Relaxed structures from a DFT study of these cases:
- Pt on Si's site with added H near the interface of Si3N4 on Si(001)
- Pt on Si's site near the interface of Si3N4 on Si(001)

They can include metastable forms and reference structures, such as a clean host or a free molecule. Learned potentials proposed many of the starting structures, and made any amorphous part.

A periodic cell (H19N72PtSi162, charge +1), relaxed in r2SCAN:
254
Lattice="11.5491 0 0 0 11.5491 0 0.5542 0.4135 28.1478" pbc="T T T"
N 6.865 3.53 0.025
Si 6.566 8.952 0.041
N 11.405 5.029 0.097
N 6.561 10.64 0.122
H 0.104 5.997 0.269
N 4.042 3.933 0.465
N 4.161 0.225 0.575
Si 9.719 0.457 0.796
Si 9.924 4.557 0.976
Si 9.722 8.469 0.967
Si 2.485 3.456 1.144
Si 5.646 3.795 1.21
Si 2.553 11.516 1.236
Si 2.822 7.718 1.322
Si 5.65 11.412 1.412
Si 5.218 7.83 1.542
Si 9.973 2.366 2.215
Si 2.133 5.656 2.338
Si 9.775 6.388 2.373
Si 5.893 5.803 2.505
Si 9.637 10.202 2.484
Si 6 1.913 2.575
Si 2.17 9.629 2.572
Si 2.273 1.8 2.704
Si 5.724 9.671 2.929
Si 8.045 2.151 3.721
Si 0.192 6.041 3.691
Si 0.206 2.136 3.784
Si 7.883 6.039 3.767
Si 0.104 9.868 3.764
Si 3.974 5.76 3.882
Si 7.834 9.835 3.952
Si 4.154 1.919 4.052
Si 3.845 9.721 4.217
Si 0.192 4.097 5.103
Si 7.939 4.068 5.112
Si 0.177 7.905 5.134
Si 0.173 0.21 5.187
Si 7.902 0.259 5.221
Si 7.865 7.87 5.24
Si 4.056 3.916 5.296
Si 3.958 7.684 5.314
Si 4.013 0.109 5.489
Si 9.841 4.042 6.511
Si 9.826 7.827 6.548
Si 9.819 0.16 6.594
Si 2.071 4.015 6.555
Si 6.031 4.017 6.554
Si 2.028 7.825 6.606
Si 5.942 7.819 6.591
Si 2.019 0.185 6.681
Si 6.022 0.169 6.677
Si 9.823 2.134 7.908
Si 9.822 5.918 7.946
Si 9.825 9.741 7.932
Si 2.05 2.136 7.975
Si 5.989 2.131 7.969
Si 2.065 5.911 7.955
Si 5.979 5.914 7.954
Si 2.075 9.747 7.963
Si 5.987 9.735 7.96
Si 4.019 2.134 9.28
Si 7.922 2.127 9.307
Si 11.701 2.132 9.343
Si 0.183 5.909 9.344
Si 4.02 5.937 9.277
Si 7.89 5.917 9.32
Si 4.03 9.741 9.281
Si 7.909 9.695 9.312
Si 11.729 9.72 9.343
Si 11.725 0.159 10.613
Si 4.042 11.702 10.558
Si 7.941 11.688 10.553
Si 4.015 4.048 10.666
Si 7.882 4.028 10.724
Si 11.721 4.027 10.75
Si 4.021 7.825 10.69
Si 7.879 7.793 10.737
Si 11.732 7.801 10.744
Si 6.004 11.682 11.843
Si 2.139 11.72 11.925
Si 9.818 11.651 11.963
Si 5.901 4.023 12.065
Si 2.15 4.078 12.102
Si 9.802 4.058 12.098
Si 2.125 7.823 12.111
Si 5.919 7.784 12.093
Si 9.802 7.767 12.104
Si 5.857 1.969 13.25
Si 9.805 2.043 13.256
Si 2.168 2.059 13.308
Si 9.808 9.742 13.349
Si 2.079 9.847 13.324
Si 5.993 9.829 13.259
Si 2.123 5.936 13.596
Si 5.873 5.874 13.561
Si 9.795 5.909 13.595
Si 7.832 1.995 14.519
Si 4.063 10.081 14.54
Si 11.751 2.028 14.587
Pt 4.088 2.374 14.749
Si 7.873 9.719 14.669
Si 11.715 9.784 14.713
Si 7.8 5.839 14.922
Si 11.753 5.931 14.989
Si 4.002 5.968 15.093
H 2.82 3.039 15.604
Si 7.885 11.704 15.908
Si 4.025 0.406 16.036
Si 4.112 8.276 15.963
Si 11.643 11.738 16.012
Si 7.85 3.73 16.058
Si 11.711 3.8 16.096
Si 7.773 7.862 16.151
Si 11.838 7.99 16.248
Si 3.89 3.897 16.732
H 9.603 9.793 17.122
Si 9.694 0.685 17.289
Si 9.783 3.16 17.281
Si 9.74 8.307 17.314
Si 1.993 0.293 17.389
Si 2.354 8.708 17.393
Si 6.06 11.729 17.358
Si 5.9 8.546 17.45
Si 6.184 3.214 17.65
Si 1.761 3.365 17.797
N 6.027 10.162 18.144
N 2.124 10.293 18.235
N 6.277 1.561 18.444
N 1.606 1.676 18.486
N 2.768 7.458 18.541
N 5.645 7.406 18.734
N 9.791 4.014 18.866
N 6.638 4.343 18.94
H 6.404 6.742 18.859
H 11.582 7.221 18.913
H 6.676 10.131 18.939
N 1.293 4.582 18.973
N 4.003 5.118 19.427
Si 4.175 6.856 19.408
N 11.141 9.906 19.429
Si 9.929 11.164 19.408
Si 1.356 7.367 19.547
Si 9.829 8.725 19.619
Si 8.216 4.082 19.672
Si 11.303 4.272 19.779
Si 1.256 10.183 19.781
Si 0.772 1.387 20.063
N 8.755 10.088 20.124
N 10.663 0.882 20.231
Si 6.415 1.695 20.221
Si 5.355 4.31 20.186
Si 2.452 4.931 20.282
H 10.038 1.655 20.438
N 1.66 8.773 20.539
N 7.822 2.63 20.607
N 5.098 2.71 20.689
N 0.491 2.944 20.66
N 1.743 6.375 20.832
N 1.595 11.561 20.805
H 4.01 10.285 20.866
N 9.294 7.77 20.983
N 8.387 5.059 21.086
H 6.117 8.651 21.066
N 4.164 7.189 21.181
N 10.943 5.084 21.286
N 5.993 0.57 21.5
Si 2.593 7.764 21.533
H 6.523 5.788 21.603
Si 8.351 9.226 21.602
N 5.773 5.11 21.659
Si 9.589 6.165 21.69
N 6.624 9.232 21.732
N 3.087 4.394 21.812
N 3.99 10.409 21.88
Si 8.299 3.596 21.995
Si 11.245 3.499 22.056
Si 4.885 1.804 22.156
Si 4.286 5.721 22.218
Si 2.656 11.487 22.235
Si 5.702 10.581 22.295
N 3.172 1.59 22.361
N 9.782 2.779 22.376
H 11.596 8.791 22.507
Si 2.506 3.12 22.838
H 11.029 11.576 22.801
N 11.311 7.981 23.046
N 2.417 8.096 23.118
N 0.823 3.049 23.218
N 8.97 9.547 23.229
N 9.287 6.429 23.419
N 7.993 3.817 23.705
N 5.444 2.04 23.811
Si 9.823 8.093 23.833
N 2.102 10.849 23.807
N 10.896 11.53 23.811
N 8.224 0.949 23.854
Si 9.105 2.419 23.904
N 4.221 5.958 23.92
Si 1.11 7.439 23.931
N 6.055 10.83 24.002
N 1.361 5.796 24.09
H 4.439 7.928 24.245
Si 9.232 11.088 24.178
Si 2.674 9.259 24.326
Si 6.591 0.888 24.444
N 3.087 3.538 24.373
H 0.598 5.286 24.526
Si 8.391 5.334 24.48
N 4.309 8.831 24.692
Si 11.988 2.749 24.843
Si 2.827 5.212 24.75
Si 0.802 11.547 24.776
N 7.043 6.308 24.886
Si 5.497 5.647 25.022
N 10.28 2.52 25.069
Si 4.47 2.802 25.068
N 1.411 8.44 25.328
Si 5.565 9.775 25.289
N 1.297 1.491 25.534
N 10.103 8.402 25.555
N 5.242 4.144 25.791
N 11.95 4.091 25.903
N 8.814 10.842 25.854
N 9.116 4.893 26.01
N 11.891 10.718 26.147
N 6.582 1.014 26.188
Si 10.308 3.731 26.248
N 3.929 1.736 26.313
N 6.989 8.844 26.283
Si 11.669 9.04 26.263
Si 6.771 7.08 26.447
Si 8.825 9.229 26.354
N 2.817 5.341 26.49
N 4.754 10.584 26.522
N 5.195 6.524 26.574
Si 2.311 1.719 26.94
Si 5.041 0.639 27
H 4.045 10.041 26.997
Si 8.007 11.942 27.03
Si 4.446 5.065 27.073
Si 1.42 4.578 27.162
H 10.26 3.26 27.63
Si 8.585 5.087 27.68
N 7.793 6.587 27.692
Si 12.004 11.077 27.825
N 9.04 1.33 27.901
N 2.06 3.182 27.939
H 2.994 8.316 28.04
N 11.611 9.248 28.03
N 2.043 11.884 27.994
H 7.761 2.977 28.115
H 8.39 7.315 28.074
N 8.849 9.004 28.064

A periodic cell (H19N72PtSi162, charge +1), relaxed in r2SCAN:
254
Lattice="11.5491 0 0 0 11.5491 0 0.5542 0.4135 28.1478" pbc="T T T"
N 6.864 3.53 0.033
Si 6.566 8.949 0.041
N 11.409 5.025 0.093
N 6.565 10.637 0.127
H 0.106 5.994 0.258
N 4.039 3.935 0.468
N 4.16 0.221 0.575
Si 9.72 0.459 0.792
Si 9.928 4.558 0.977
Si 9.72 8.468 0.97
Si 2.482 3.458 1.144
Si 5.642 3.8 1.214
Si 2.553 11.519 1.238
Si 2.811 7.727 1.323
Si 5.649 11.415 1.411
Si 5.207 7.837 1.54
Si 9.968 2.372 2.213
Si 2.123 5.668 2.343
Si 9.769 6.394 2.372
Si 5.882 5.814 2.505
Si 9.629 10.21 2.478
Si 5.991 1.919 2.576
Si 2.16 9.638 2.575
Si 2.266 1.807 2.706
Si 5.71 9.679 2.925
Si 8.035 2.171 3.718
Si 0.18 6.065 3.698
Si 0.198 2.155 3.785
Si 7.871 6.062 3.765
Si 0.093 9.892 3.761
Si 3.963 5.781 3.885
Si 7.817 9.861 3.941
Si 4.145 1.938 4.053
Si 3.835 9.743 4.217
Si 0.175 4.119 5.104
Si 7.923 4.091 5.107
Si 0.159 7.939 5.139
Si 0.157 0.231 5.188
Si 7.884 0.28 5.215
Si 7.843 7.904 5.23
Si 4.042 3.937 5.297
Si 3.946 7.71 5.316
Si 3.998 0.129 5.491
Si 9.818 4.077 6.508
Si 9.793 7.889 6.544
Si 9.797 0.191 6.589
Si 2.055 4.046 6.554
Si 6.016 4.046 6.552
Si 2.014 7.862 6.607
Si 5.927 7.853 6.595
Si 2.003 0.213 6.681
Si 6.007 0.197 6.677
Si 9.795 2.161 7.898
Si 2.044 5.947 7.949
Si 9.787 5.979 7.914
Si 2.027 2.167 7.972
Si 5.969 2.16 7.967
Si 5.96 5.945 7.952
Si 2.059 9.783 7.97
Si 5.969 9.771 7.971
Si 9.797 9.796 7.956
Si 3.997 2.176 9.275
Si 7.898 2.163 9.307
Si 11.668 2.172 9.325
Si 4 5.979 9.272
Si 7.874 5.968 9.308
Si 11.681 5.985 9.298
Si 4.014 9.783 9.296
Si 7.872 9.752 9.348
Si 11.714 9.769 9.356
Si 4.02 0.206 10.57
Si 7.897 0.208 10.607
Si 11.709 0.212 10.623
Si 3.972 4.09 10.658
Si 7.865 4.073 10.703
Si 11.636 4.108 10.667
Si 7.866 7.832 10.744
Si 11.722 7.843 10.746
Si 4.011 7.862 10.695
Si 2.123 0.22 11.943
Si 5.933 0.211 11.92
Si 5.892 4.093 12.027
Si 2.017 4.168 11.986
Si 9.8 11.678 11.978
Si 9.772 4.084 12.089
Si 5.91 7.83 12.101
Si 9.794 7.79 12.107
Si 2.121 7.864 12.119
Si 2.087 2.218 13.228
Si 5.893 2.138 13.293
Si 9.815 2.069 13.264
Si 2.089 9.89 13.343
Si 5.98 9.87 13.286
Si 9.803 9.759 13.356
H 3.652 3.295 13.629
Si 2.122 5.949 13.58
Si 5.88 5.909 13.553
Si 9.797 5.923 13.593
Si 7.843 1.999 14.556
Si 11.757 2.041 14.62
Si 4.062 10.053 14.587
Pt 3.956 2.105 14.727
Si 7.872 9.726 14.679
Si 11.717 9.78 14.713
Si 7.807 5.834 14.918
Si 11.76 5.935 14.983
Si 4.021 5.887 15.09
Si 7.871 11.692 15.937
Si 4.131 8.221 15.977
Si 11.671 11.722 16.017
Si 7.876 3.731 16.083
Si 11.719 3.808 16.107
Si 7.784 7.848 16.145
Si 4.085 0.309 16.217
Si 11.845 7.98 16.247
Si 4.013 3.687 16.589
H 9.61 9.779 17.131
Si 9.711 0.67 17.288
Si 9.806 3.147 17.287
Si 9.748 8.292 17.313
Si 2.366 8.66 17.403
Si 2.009 11.766 17.429
Si 5.93 8.492 17.479
Si 6.082 11.642 17.452
Si 6.21 3.16 17.663
Si 1.789 3.275 17.747
N 6.132 10.075 18.227
N 2.107 10.223 18.268
N 6.335 1.509 18.481
N 1.62 1.617 18.491
N 2.775 7.408 18.545
N 5.664 7.317 18.724
H 6.374 6.59 18.771
N 9.815 3.981 18.876
N 6.665 4.303 18.945
N 1.343 4.502 18.942
H 11.593 7.16 18.9
H 6.862 10.019 18.949
N 4.024 5.061 19.416
Si 4.184 6.799 19.401
N 11.136 9.875 19.449
Si 9.934 11.141 19.415
Si 1.362 7.309 19.545
Si 9.824 8.7 19.622
Si 8.24 4.05 19.684
Si 11.338 4.233 19.768
Si 1.248 10.127 19.808
Si 0.784 1.347 20.075
N 8.75 10.064 20.125
N 10.671 0.855 20.243
Si 6.446 1.661 20.245
Si 5.378 4.269 20.185
Si 2.48 4.865 20.267
H 10.051 1.633 20.44
N 7.844 2.606 20.63
N 1.642 8.707 20.553
N 5.119 2.673 20.696
N 0.515 2.911 20.666
N 1.758 6.307 20.818
N 1.599 11.515 20.818
H 4.021 10.242 20.875
N 9.304 7.747 20.988
N 8.406 5.037 21.091
H 6.131 8.627 21.066
N 4.167 7.144 21.174
N 10.963 5.055 21.272
N 6.012 0.539 21.52
Si 2.592 7.702 21.535
H 6.532 5.767 21.587
Si 8.358 9.2 21.61
N 5.793 5.078 21.654
Si 9.609 6.14 21.689
N 6.633 9.197 21.746
N 3.11 4.351 21.811
N 4.003 10.378 21.887
Si 8.313 3.581 22.008
Si 11.262 3.478 22.055
Si 4.896 1.774 22.162
Si 4.302 5.681 22.213
Si 2.668 11.453 22.241
Si 5.714 10.55 22.304
N 3.182 1.556 22.365
N 9.798 2.769 22.391
H 11.607 8.765 22.506
Si 2.519 3.089 22.841
H 11.038 11.557 22.803
N 11.319 7.959 23.049
N 2.426 8.062 23.119
N 0.835 3.026 23.222
N 8.98 9.528 23.234
N 9.303 6.405 23.422
N 8.002 3.798 23.716
N 5.453 2.021 23.816
Si 9.832 8.072 23.837
N 2.111 10.822 23.812
N 10.906 11.512 23.813
N 8.233 0.932 23.858
Si 9.115 2.401 23.913
N 4.234 5.931 23.914
Si 1.116 7.414 23.935
N 6.064 10.808 24.01
N 1.37 5.771 24.083
H 4.452 7.909 24.246
Si 9.242 11.071 24.181
Si 2.682 9.23 24.324
Si 6.599 0.868 24.445
N 3.096 3.516 24.376
H 0.609 5.257 24.52
Si 8.402 5.317 24.485
Si 2.837 5.19 24.744
N 4.315 8.809 24.697
Si 11.993 2.731 24.845
Si 0.813 11.528 24.777
N 7.054 6.293 24.889
Si 5.508 5.629 25.021
N 10.286 2.498 25.082
Si 4.48 2.785 25.072
N 1.415 8.416 25.33
Si 5.568 9.757 25.295
N 1.305 1.474 25.534
N 10.108 8.386 25.559
N 5.25 4.129 25.795
N 11.955 4.077 25.901
N 8.823 10.829 25.858
N 9.123 4.877 26.017
N 11.903 10.701 26.149
N 6.585 0.998 26.188
N 3.935 1.722 26.315
Si 10.316 3.715 26.256
N 6.992 8.833 26.286
Si 11.675 9.024 26.267
Si 6.777 7.069 26.447
Si 8.83 9.217 26.357
N 2.821 5.331 26.483
N 4.758 10.568 26.528
N 5.201 6.511 26.57
Si 2.316 1.71 26.94
Si 5.045 0.624 27.001
H 4.04 10.03 26.997
Si 8.011 11.933 27.031
Si 4.448 5.056 27.071
Si 1.423 4.571 27.157
H 10.278 3.257 27.642
Si 8.589 5.08 27.684
N 7.797 6.579 27.695
Si 12.007 11.069 27.825
N 9.041 1.33 27.897
N 2.063 3.177 27.938
H 2.981 8.325 28.041
N 11.611 9.241 28.034
N 2.044 11.879 27.997
H 7.754 2.974 28.122
H 8.391 7.309 28.077
N 8.848 8.997 28.067

A periodic cell (H19N72PtSi162, charge -2, net moment 1 μB), relaxed in r2SCAN:
254
Lattice="11.5491 0 0 0 11.5491 0 0.5542 0.4135 28.1478" pbc="T T T"
N 6.87 3.529 0.027
Si 6.57 8.948 0.042
N 11.405 5.027 0.093
N 6.564 10.636 0.121
H 0.126 5.982 0.296
N 4.047 3.927 0.465
N 4.166 0.224 0.572
Si 9.72 0.456 0.803
Si 9.927 4.556 0.981
Si 9.725 8.467 0.971
Si 2.488 3.457 1.148
Si 5.65 3.793 1.215
Si 2.558 11.517 1.238
Si 2.824 7.72 1.324
Si 5.654 11.412 1.413
Si 5.22 7.828 1.543
Si 9.973 2.365 2.224
Si 2.136 5.657 2.343
Si 9.776 6.387 2.376
Si 5.892 5.801 2.508
Si 9.639 10.201 2.485
Si 6 1.912 2.581
Si 2.175 9.633 2.573
Si 2.275 1.801 2.707
Si 5.722 9.673 2.926
Si 8.042 2.154 3.732
Si 0.195 6.045 3.697
Si 0.209 2.14 3.793
Si 7.879 6.04 3.771
Si 0.112 9.877 3.764
Si 3.975 5.762 3.89
Si 7.83 9.841 3.951
Si 4.153 1.922 4.061
Si 3.849 9.725 4.222
Si 0.192 4.101 5.115
Si 7.937 4.072 5.123
Si 0.183 7.915 5.131
Si 0.176 0.212 5.197
Si 7.9 0.258 5.231
Si 7.857 7.876 5.235
Si 4.055 3.919 5.309
Si 3.958 7.69 5.322
Si 4.013 0.111 5.499
Si 9.837 4.05 6.522
Si 9.822 7.843 6.528
Si 9.819 0.162 6.601
Si 2.07 4.02 6.574
Si 6.029 4.02 6.572
Si 2.028 7.832 6.615
Si 5.94 7.823 6.603
Si 2.021 0.189 6.697
Si 6.02 0.172 6.694
Si 9.822 2.135 7.915
Si 9.825 5.951 7.929
Si 9.821 9.735 7.932
Si 2.048 2.139 7.997
Si 5.985 2.133 7.991
Si 2.063 5.921 7.971
Si 5.977 5.922 7.971
Si 2.074 9.748 7.98
Si 5.983 9.737 7.98
Si 4.017 2.14 9.31
Si 7.926 2.133 9.319
Si 4.017 5.936 9.302
Si 7.909 5.943 9.312
Si 11.712 5.925 9.342
Si 7.912 9.706 9.325
Si 11.715 9.722 9.35
Si 4.027 9.752 9.31
Si 11.689 2.137 9.355
Si 4.028 0.158 10.597
Si 7.926 11.693 10.577
Si 11.718 11.699 10.621
Si 4.009 4.054 10.702
Si 7.899 4.061 10.706
Si 11.72 4.054 10.742
Si 4.023 7.828 10.715
Si 7.876 7.805 10.755
Si 11.741 7.805 10.764
Si 2.098 0.193 11.945
Si 5.996 0.182 11.878
Si 5.95 4.032 12.037
Si 9.81 11.668 11.976
Si 2.103 4.035 12.102
Si 9.805 4.049 12.098
Si 5.92 7.8 12.131
Si 9.805 7.773 12.123
Si 2.133 7.811 12.151
Si 5.819 2.048 13.252
Si 9.811 2.047 13.3
Si 2.244 2.06 13.343
Si 2.103 9.855 13.337
Si 5.964 9.863 13.282
Si 9.804 9.754 13.368
Si 2.165 5.894 13.617
Si 5.869 5.864 13.575
Si 9.808 5.901 13.604
H 4.072 3.829 14.007
Si 7.797 2.004 14.49
Si 11.793 2.013 14.561
Si 4.055 10.095 14.616
Si 7.858 9.744 14.68
Si 11.728 9.786 14.718
Pt 4.072 2.395 14.774
Si 7.806 5.83 14.925
Si 11.778 5.909 14.991
Si 4.029 5.892 15.178
Si 7.829 11.732 15.926
Si 4.125 8.245 15.952
Si 11.677 11.74 16.023
Si 4.021 0.429 16.078
Si 7.836 3.716 16.068
Si 11.753 3.769 16.095
Si 7.762 7.864 16.146
Si 11.858 7.976 16.246
Si 3.971 3.804 16.664
H 9.618 9.782 17.142
Si 9.69 0.681 17.257
Si 9.799 3.158 17.257
Si 9.745 8.29 17.295
Si 2.048 0.258 17.398
Si 2.386 8.702 17.401
Si 5.985 11.715 17.381
Si 5.894 8.555 17.464
Si 6.128 3.252 17.648
Si 1.845 3.341 17.758
N 6.071 10.148 18.196
N 2.126 10.26 18.277
N 6.268 1.566 18.461
N 1.64 1.654 18.497
N 2.783 7.462 18.577
H 6.366 6.654 18.758
N 5.671 7.398 18.758
N 9.815 4.003 18.869
H 11.588 7.203 18.931
H 6.836 10.116 18.881
N 6.668 4.361 18.966
N 1.335 4.558 18.973
Si 4.195 6.863 19.423
N 11.139 9.894 19.445
Si 9.934 11.161 19.375
N 4.032 5.139 19.49
Si 1.364 7.356 19.557
Si 9.835 8.713 19.602
Si 8.239 4.075 19.665
Si 11.336 4.257 19.759
Si 1.252 10.164 19.789
Si 0.787 1.376 20.036
N 8.758 10.077 20.117
N 10.672 0.868 20.223
Si 6.421 1.702 20.201
Si 5.393 4.328 20.198
Si 2.475 4.924 20.279
H 10.052 1.659 20.358
N 7.838 2.622 20.616
N 1.633 8.758 20.578
N 5.123 2.731 20.716
N 0.501 2.926 20.661
N 1.754 6.362 20.846
N 1.591 11.548 20.82
H 4.004 10.248 20.878
N 9.314 7.767 20.995
H 6.154 8.7 21.008
N 8.406 5.051 21.093
N 4.174 7.205 21.21
N 10.962 5.072 21.282
N 6 0.576 21.506
Si 2.593 7.75 21.54
H 6.524 5.817 21.628
Si 8.365 9.225 21.587
N 5.796 5.117 21.695
Si 9.605 6.152 21.681
N 6.636 9.23 21.735
N 3.09 4.394 21.833
N 3.997 10.405 21.888
Si 11.255 3.488 22.042
Si 8.309 3.589 21.988
Si 4.899 1.81 22.153
Si 4.293 5.723 22.215
Si 2.659 11.486 22.223
Si 5.712 10.585 22.28
N 3.184 1.585 22.372
N 9.793 2.778 22.389
H 11.605 8.733 22.442
Si 2.512 3.116 22.836
H 11.035 11.576 22.799
N 11.322 7.984 23.063
N 2.424 8.088 23.132
N 0.828 3.046 23.221
N 8.972 9.545 23.232
N 9.296 6.423 23.422
N 8 3.81 23.71
N 5.45 2.039 23.821
Si 9.826 8.091 23.824
N 2.111 10.848 23.814
N 10.901 11.528 23.81
N 8.231 0.946 23.862
Si 9.113 2.418 23.903
N 4.222 5.955 23.929
Si 1.116 7.44 23.941
N 6.062 10.827 24
N 1.362 5.798 24.107
H 4.443 7.928 24.243
Si 9.237 11.082 24.174
Si 2.68 9.259 24.324
Si 6.596 0.886 24.441
N 3.085 3.531 24.384
H 0.595 5.281 24.524
Si 8.399 5.328 24.474
Si 2.831 5.207 24.75
N 4.312 8.825 24.703
Si 11.992 2.745 24.84
Si 0.808 11.542 24.773
N 7.048 6.299 24.89
Si 5.5 5.64 25.02
N 10.284 2.51 25.076
Si 4.473 2.798 25.068
N 1.419 8.44 25.341
Si 5.57 9.774 25.282
N 1.299 1.487 25.537
N 10.107 8.397 25.555
N 5.247 4.138 25.795
N 11.953 4.082 25.909
N 8.819 10.836 25.855
N 9.122 4.887 26.011
N 11.891 10.719 26.148
N 6.588 1.009 26.189
N 3.934 1.73 26.315
Si 10.312 3.723 26.251
N 6.994 8.838 26.281
Si 11.671 9.04 26.264
Si 6.777 7.074 26.446
Si 8.83 9.224 26.353
N 2.821 5.338 26.494
N 4.764 10.581 26.522
N 5.202 6.517 26.578
Si 2.315 1.716 26.939
Si 5.048 0.636 27
H 4.053 10.037 26.993
Si 8.012 11.936 27.029
Si 4.45 5.06 27.075
Si 1.424 4.573 27.163
H 10.26 3.255 27.633
Si 8.593 5.082 27.68
N 7.801 6.582 27.69
Si 12.005 11.078 27.826
N 9.043 1.325 27.901
N 2.065 3.178 27.939
H 2.998 8.317 28.041
N 11.612 9.25 28.03
N 2.048 11.88 27.993
H 7.765 2.975 28.121
H 8.394 7.311 28.076
N 8.852 9 28.063
